Calculated properties

[rev-vdW-DF2] CCHCCHCO adsorbed on Ru(0001): net QTAIM charge on the adsorbate = -1.39 e, work-function difference between the surface with and without the adsorbate, one adsorbate per 1.02 nm² = -0.18 eV, highest unscaled harmonic adsorbate frequency ω_max = 3001 cm⁻¹
[HSE06-D3(BJ)//r2SCAN+rVV10] α-cristobalite SiO₂(101) surface with 4.9 single silanols/nm², etch step (*O)3SiF + HF(g) + iPrOH(g) → (*O)2SiF2 + *OH + CH3(CH(CH3)(OH))(g) (HF breaking the Si-O back bond, with iPrOH as the proton's relay), simulation box with 1.63 nm² in-plane area (remark: not checked against measurements): co-adsorption energy of the two reactant molecules (negative if bound) = -1.37 eV, relative energy of the separated products (separated reactants = 0) = 0.19 eV, energy of the separated products relative to the separated reactants for the best site found = -0.31 eV, energy change on forming the adsorbed products from the separated reactants = -0.54 eV
[LAK on r2SCAN geometries] InGaZnO₄ with an amorphous structure, In atom (neighbours O at 2.06, 2.08, 2.11, 2.14 and 2.17 Å; nearest metal Ga at 3.07 Å; 3.7 Å from the defect) at an O vacancy (charge +1; the missing O was bonded to 1 In, 2 Ga and 1 Zn; nearest metals Ga at 1.8 Å, Zn at 2.1 Å, In at 2.3 Å, Ga at 2.3 Å and Ga at 3.4 Å) (remark: not checked against measurements; a learned potential made the glass; it may ionize in a larger cell; the isotropic part lacks core polarization; this form is never the stable one in HSE06): isotropic hyperfine constant A_iso of ¹¹⁵In = 60.9 MHz, ¹¹⁵In hyperfine coupling tensor principal component (smallest in magnitude) = 60.5 MHz, principal hyperfine parameter A_ii of ¹¹⁵In (second largest in magnitude) = 60.7 MHz, ¹¹⁵In hyperfine interaction along the principal axis of strongest coupling = 61.6 MHz
[one-shot HSE06 on r2SCAN+rVV10 orbitals and geometries] M-phase (P21/c) HfO₂ (1̄01) film with 8 layers of metal ions and vacuum on both sides, 2 F in place of one O, substitution density 3 per 35 Å² on each surface (remark: not checked against measurements; the k-mesh can miss a band edge): mean electron affinity χ of the two faces, referenced to the bulk conduction band minimum = 3.42 eV
[r2SCAN+rVV10] Si(100)-(2×1), with one H on each dimer atom, etch step (*Si)2(*SiH)Si(OH) + H2O(g) + NH3(g) → (*Si)2Si(OH)2 + *SiH2 + NH3(g) (H2O breaking the Si-Si dimer bond, with NH3 as the proton's relay), 1.18 nm² cell (remark: the saddle covers only part of the step): zero-point energy contribution to the activation energy from the adsorbed state = 0.02 eV, ZPE correction to the transition-state energy (vs. separated reactants) = 0.21 eV